Simulation summary

AlScZn (P-6m2, No. 187) | r²SCAN | visible light transmittance of a 10 nm film: 35 % | hyperbolic window width: 0.00 eV | absorptive part ε_2 of the interband dielectric function averaged from 800 to 2500 nm: 26